Calculated properties

Within rev-vdW-DF2, the reaction IrF4* → IrF3* + F* on Ir(111) (remark: this method missed its lab check) is found to have an activation barrier from the adsorbed reactant of 0.30 eV.
the H-transfer step from adsorbed CHCH$_{2}$CH$_{2}$C to the Ru(0001) surface, CHCH$_{2}$CH$_{2}$C* → CCH$_{2}$CH$_{2}$C* + H* was studied in r2SCAN+rVV10//rev-vdW-DF2 (remark: the same calculation in rev-vdW-DF2 missed its lab check), where its activation barrier from the adsorbed reactant equals 0.11 eV.
Within RPBE//rev-vdW-DF2, the reaction Mo((CH3)3CN)2(N(CH3)2)2* → Mo((CH3)3CN)2(N(CH3)2)* + N(CH3)2* on Mo(110) precovered with 9.1 H per nm² (1.75 nm² cell) (remark: the reactant is unbound in this method, so this means little) is found to have an activation barrier from the adsorbed reactant of 0.63 eV.
the H-transfer step from adsorbed CH$_{2}$CHCHCH$_{2}$ to the Rh(211) surface, CH$_{2}$CHCHCH$_{2}$* → CH$_{2}$CHCCH$_{2}$* + H* was studied in RPBE//rev-vdW-DF2, where its activation barrier from the adsorbed reactant equals 1.15 eV and its energy of the transition state relative to the gas-phase reactant equals -0.59 eV.
Ru(CO)$_{4}$(a) → Ru(CO)$_{3}$(a) + CO(a) at the Al-terminated RuAl(100) surface was studied in optB88-vdW//rev-vdW-DF2 (remark: the same calculation in rev-vdW-DF2 missed its lab check; it probably has a faster way to split), where its activation barrier from the adsorbed reactant equals 0.03 eV and its energy of the transition state relative to the gas-phase reactant equals -3.07 eV.
CHNH* dissociation to CH* + NH* on Si-terminated TiSi$_{2}$ (C54) (111) was studied in RPBE//rev-vdW-DF2 (remark: the surface itself rearranges), where its activation barrier from the adsorbed reactant equals 1.14 eV.
the surface reaction CH$_{3}$CH$_{2}$C* → CH$_{3}$CHC* + H* on the Al-terminated γ-TiAl(110) surface was studied in rev-vdW-DF2 (remark: this method missed its lab check), where its activation barrier from the adsorbed reactant equals 0.91 eV.
Within RPBE//rev-vdW-DF2, the reaction cyclo[CH2CH2CHCHCH]* → CpH* + H* on Ni/Si-terminated NiSi(010) (axes b < a < c) is found to have an activation barrier from the adsorbed reactant of 0.59 eV.
Within rev-vdW-DF2, the reaction Ni(CO)4* → Ni(CO)3* + CO* on Al/Ni-terminated NiAl(110) precovered with 12.8 Al per nm² (0.94 nm² cell) (remark: this method missed its lab check on clean surfaces' barriers; the surface itself rearranges; an adsorbed state may be short-lived; the saddle has no imaginary mode on a rigid slab) is found to have an activation barrier from the adsorbed reactant of 0.56 eV.
Within rev-vdW-DF2, SiHI(ads) → SiI(ads) + H(ads) on Si-terminated NiSi$_{2}$(111) (remark: this method missed its lab check) is found to have an activation barrier from the adsorbed reactant of 0.30 eV.
the reaction CHCCHCC* → CHCC* + CHC* on Al/Co-terminated CoAl(110) was studied in optB88-vdW//rev-vdW-DF2 (remark: the same calculation in rev-vdW-DF2 missed its lab check), where its activation barrier from the adsorbed reactant equals 1.63 eV.
Within rev-vdW-DF2, the reaction HI* → H* + I* on Mo/N-terminated β-Mo2N(001) (remark: this method missed its lab check) is found to have an activation barrier from the adsorbed reactant of 0.13 eV and an energy of the transition state relative to the gas-phase reactant of -0.69 eV.